At the r²SCANh level, Ag₂BeGeS₄ (I4̄, No. 82) shows a theoretical minimum direct energy gap of 2.68 eV, a density of 4.48 g/cm3 and an energy relative to competing phases of -8 meV/atom.
According to HSE06, InAsTe (Pnma, No. 62) has a theoretical minimum direct energy gap of 0.77 eV and a theoretical SOC-corrected band gap of 0.70 eV.
According to HSE06, orthorhombic SnWO₄ has a theoretical E_gap of 2.11 eV. Experimentally, it has a band gap of 1.7 eV (α, approximate).
According to r2SCAN, Ti5SiSb2 (I4/mcm) has a B_0 of 131 GPa.